Ti in an interstitial position in B₄C (boron carbide) (Cm, monoclinic) was studied in r2SCAN with HSE06 band edges (remark: a lower state may be missing), where its classical activation barrier to radiationless hole capture at a centre of charge 0 equals 0.61 eV.